## amorphous SiO2 with 4.1 OH per nm², bis(dimethylamino)dimethylsilane adsorbed, 1.45 nm² cell, gas at 10 Pa
transition-state theory on r²SCAN+rVV10 results
remark: not checked against measurements; one patch of a glass that a learned potential made; the slab has a lower form
log10 θ_mol,eq (fractional, non-reactive) at 250 °C: -4.2